Calculated properties

The reaction O-WCl4* + H2S → O-WCl3(SH)* + HCl (co-reactant's ligand exchange; following O-H* + WCl5 → O-WCl4* + HCl; the grafted W is bonded to one O and one OH of the surface) on α-cristobalite SiO2(101) with single silanols (one OH per surface Si) at 4.9 per nm² (cell cross-section 1.63 nm² parallel to the surface) was studied in r2SCAN+rVV10 (remark: the saddle may be that of another motion), where its Bader net atomic charge on the reacting O atom, transition state equals -1.47 e, its Bader net atomic charge on the reacting W atom, transition state equals 2.36 e, its Bader net atomic charge on the reacting Cl atom, transition state equals -0.32 e and its Bader net atomic charge on the reacting S atom, transition state equals -0.43 e.